Simulation summary

1. AuAg₂Pt (C2/m, no. 12): r2SCAN ε2 at 0.5 eV excluding the intraband (Drude) term 30, ε2 at 0.75 eV excluding the intraband (Drude) term 17, ε2 at 1 eV excluding the intraband (Drude) term 12, ε2 at 1.25 eV excluding the intraband (Drude) term 14, ε2 at 1.5 eV excluding the intraband (Drude) term 18, ε2 at 2 eV excluding the intraband (Drude) term 13